Crystal, Case, Theory, Remark, "Core-level Hf 4f7/2 binding energy (from the vacuum level of the adsorbate-free surface, calibrated to one measured line) [eV]"
pristine monoclinic HfO₂(1̄11), "surface Hf atom (bonded to 6 O, and to N of the adsorbate; 1.3 Å below the adsorbate-free surface's top heavy atom; one of 2 alike) beside the adsorbed product of the step SiMe3(NMe2) → SiMe3* + NMe2*, surface coverage 0.76 nm⁻²", PBEsol ΔSCF on r2SCAN+rVV10 geometries, "its lab check passed, but had no case like this; its calibration, in a metal, may not carry over; the product may have lower forms; less sure for a transition metal in a compound", 21.16